hybrid DFT (HSE06) predicts that BaPbAl4O8 in Pm has an average volume per atom of 14.7 Å3/atom. PET-OMat-S (machine-learned potential) gives Ti2RhSi2 in C2/m an average volume per atom of 15.0 Å3/atom. HSE03 predicts that Ni2PtAgCu4 in Pmm2 has an average volume per atom of 12.7 Å3/atom. SevenNet-0 (machine-learned potential) gives CeCuOTe in P4/nmm an average volume per atom of 19.8 Å3/atom. HSE12s+SOC gives CaPdAuAl2 in Fmm2 an average volume per atom of 19.7 Å3/atom. SevenNet-l3i5 (machine-learned potential) predicts that Ag2ClF2 in Fddd has an average volume per atom of 18.0 Å3/atom. DFT (PBEsol) gives CaMg4Ag2 in P42/mnm an average volume per atom of 22.4 Å3/atom. EAM (force field) predicts that Ag5Au3Al6 in Amm2 has an average volume per atom of 17.4 Å3/atom. MACE-MPA-0 (machine-learned potential) gives Ba2AgAu4Sb3 in P-4m2 an average volume per atom of 26.8 Å3/atom. PET-OMAD-S (machine-learned potential) gives Na3BrI2 in I4/mmm an average volume per atom of 30.7 Å3/atom. DFT (r2SCAN) gives CuCoS2 in P21/m an average volume per atom of 16.0 Å3/atom. Stillinger-Weber (force field) gives Cd5SSe4 in I-4 an average volume per atom of 27.1 Å3/atom.